Calculated properties

hexagonal CCo3GeSc [#191] by r²SCAN -> magnitude of e²qQ/h at the Ge site 63.5 MHz, highest Ge NQR frequency 10.6 MHz, EFG V_zz (C) -0.12 ×10²¹ V/m², electric field gradient asymmetry η at the carbon nucleus 0.00
orthorhombic GeMnTa [#62] by r²SCAN -> magnitude of e²qQ/h at the Mn site 15.0 MHz, highest Mn NQR frequency 4.13 MHz, EFG V_zz (Ge) -1.34 ×10²¹ V/m², electric field gradient asymmetry η at the germanium nucleus 0.90, magnitude of e²qQ/h at the Ge site 6.35 MHz, highest Ge NQR frequency 0.984 MHz
cubic PdPtV6 [#200] by r²SCAN -> magnitude of e²qQ/h at the Pd site 3.76 MHz, highest Pd NQR frequency 1.12 MHz
triclinic C18H24CuN12O10V2 [#2] by r2SCAN+rVV10 -> magnitude of e²qQ/h at the V site 6.39 MHz, highest V NQR frequency 1.24 MHz
rhombohedral Ba2CaMg9 [#166] by r²SCAN -> magnitude of e²qQ/h at the Ca site 0.691 MHz, highest Ca NQR frequency 0.148 MHz
monoclinic LiO5TiV [#15] by r²SCAN -> magnitude of e²qQ/h at the Ti site 52.0 MHz, highest Ti NQR frequency 11.0 MHz, EFG V_zz (V) 1.39 ×10²¹ V/m², electric field gradient asymmetry η at the vanadium nucleus 0.54, magnitude of e²qQ/h at the V site 1.75 MHz, highest V NQR frequency 0.364 MHz
monoclinic IKO6Sr2 [#14] by r²SCAN -> magnitude of e²qQ/h at the Sr site 42.4 MHz, highest Sr NQR frequency 6.51 MHz, EFG V_zz (I) 1.05 ×10²¹ V/m², electric field gradient asymmetry η at the iodine nucleus 0.59, magnitude of e²qQ/h at the I site 17.5 MHz, highest I NQR frequency 4.96 MHz
triclinic BrHg4In [#2] by r²SCAN -> magnitude of e²qQ/h at the Br site 54.9 MHz, highest Br NQR frequency 27.5 MHz
monoclinic Na2S6Sr3Th [#12] by r2SCAN+rVV10 -> magnitude of e²qQ/h at the Th site 239 MHz, highest Th NQR frequency 67.5 MHz
orthorhombic Co3Cu4Zr2 [#69] by r²SCAN -> magnitude of e²qQ/h at the Cu site 17.2 MHz, highest Cu NQR frequency 9.37 MHz
tetragonal InPd2Ti2 [#127] by r²SCAN -> magnitude of e²qQ/h at the Pd site 93.8 MHz, highest Pd NQR frequency 25.7 MHz, EFG V_zz (In) 8.76 ×10²¹ V/m², electric field gradient asymmetry η at the indium nucleus 0.00, magnitude of e²qQ/h at the In site 163 MHz, highest In NQR frequency 27.2 MHz
orthorhombic BaCaPdSi3 [#69] by r²SCAN -> magnitude of e²qQ/h at the Ca site 1.21 MHz, highest Ca NQR frequency 0.260 MHz, EFG V_zz (Pd) 12.8 ×10²¹ V/m², electric field gradient asymmetry η at the palladium nucleus 0.29, magnitude of e²qQ/h at the Pd site 204 MHz, highest Pd NQR frequency 60.3 MHz